Calculated properties

orthorhombic Mg<sub>3</sub>Hf<sub>2</sub>ZrIr<sub>3</sub>Al<sub>3</sub> [No. 44] by PET-OMAD-S (machine-learned potential) => formation energy -0.6 eV per atom
monoclinic Al<sub>4</sub>NPAs<sub>2</sub> [No. 6] by MACE-MPA-0 (machine-learned potential) => formation energy -0.6 eV per atom
monoclinic AgAlSe<sub>2</sub>O<sub>8</sub> [No. 12] by MACE-MPA-0 (machine-learned potential) => formation energy -1.2 eV per atom
rhombohedral Cu<sub>2</sub>TiCl<sub>6</sub> [No. 146] by DFT-LDA (remark: doubtful: it includes the strain energy of another functional's geometry) => formation energy -1.2 eV per atom
trigonal RbInMo<sub>2</sub>O<sub>8</sub> [No. 164] by r2SCAN meta-GGA => formation energy -2.1 eV per atom
FeAu2Cu [P4/mmm] by HSE06 hybrid DFT => formation energy -0.1 eV per atom
orthorhombic V<sub>2</sub>WGe<sub>2</sub>Si<sub>4</sub> [No. 21] by r2SCAN+SOC (remark: doubtful: it includes the strain energy of another functional's geometry) => formation energy -0.2 eV per atom
CsCd2BO3BrCl [R3] by DFT (PBEsol) => formation energy -1.7 eV per atom
cubic SnPtGe [No. 216] by AM05 => formation energy -0.3 eV per atom
tetragonal BaYNi<sub>2</sub>Si<sub>2</sub> [No. 99] by rev-vdW-DF2 => formation energy -0.6 eV per atom
tetragonal Sc<sub>2</sub>PSe [No. 123] by MACE-MPA-0 (machine-learned potential) => formation energy -1.6 eV per atom
In2SbSe [P4/mmm] by r2SCAN meta-GGA => formation energy -0.4 eV per atom
CuAl5 [P-3m1] by HSE06 hybrid DFT (remark: doubtful: it includes the strain energy of another functional's geometry) => formation energy 0.0 eV per atom
orthorhombic La<sub>2</sub>PtCuZn<sub>4</sub> [No. 38] by r2SCAN meta-GGA => formation energy -0.5 eV per atom
tetragonal TaNb<sub>2</sub>Rh<sub>3</sub> [No. 123] by HSE06 hybrid DFT (remark: doubtful: it includes the strain energy of another functional's geometry) => formation energy -0.6 eV per atom
triclinic ZnIn<sub>3</sub>AsS<sub>4</sub> [No. 1] by DFT (PBEsol) => formation energy -0.5 eV per atom
tetragonal Hf<sub>2</sub>TaNbGe<sub>2</sub> [No. 115] by revTPSS => formation energy -0.7 eV per atom
rhombohedral Be<sub>2</sub>Pb<sub>3</sub>S<sub>3</sub>Se<sub>2</sub> [No. 166] by DFT (PBEsol) => formation energy -0.4 eV per atom
orthorhombic MgRhZn [No. 74] by mBEEF => formation energy -0.5 eV per atom
orthorhombic MnFe<sub>2</sub>Ga<sub>3</sub> [No. 65] by r2SCAN meta-GGA => formation energy -0.2 eV per atom
trigonal BaSr<sub>2</sub>CoSi<sub>2</sub>O<sub>8</sub> [No. 164] by r2SCAN+rVV10 => formation energy -3.0 eV per atom
BaInGeH [P3m1] by RPA@r2SCAN => formation energy -0.5 eV per atom
cubic ScCu<sub>4</sub>Zn [No. 216] by SCAN+rVV10 => formation energy -0.3 eV per atom
tetragonal Na<sub>2</sub>CuPS<sub>4</sub> [No. 82] by DFT-LDA (remark: doubtful: it relaxed to a cell whose proportions differ from the given one's by over 8%) => formation energy -0.8 eV per atom